Calculated properties

* TiO2:Y (rutile, 2 Y_Ti + 1 V_O in 8 f.u.), most stable configuration found, (001)-oriented film, 0% in-plane biaxial strain, Imm2 symmetry, axes of the ideal rutile cell (a ≤ b), monodomain at 0 K and fixed strain: LDA (remark: the same calculation in r2SCAN+rVV10 missed its lab check; undoped rutile TiO2 comes out much too soft) permittivity between fields of ±1 MV/cm (normal to the film) 39.5, polarization induced by 1 MV/cm (normal to the film) 3.40 μC/cm², energy density stored at 1 MV/cm (normal to the film) 1.70 J/cm³
* TiO2 in the rutile structure, (110) film at -0.5% biaxial strain, space group Imma, the ideal rutile cell's axes a ≤ b, single domain at 0 K and fixed strain: PBEsol (remark: the same calculation in r2SCAN+rVV10 missed its lab check; its symmetry isn't settled; undoped rutile TiO2 comes out much too soft) permittivity between fields of ±1 MV/cm (normal to the film) 254, polarization induced by 1 MV/cm (normal to the film) 22.37 μC/cm², energy density stored at 1 MV/cm (normal to the film) 8.59 J/cm³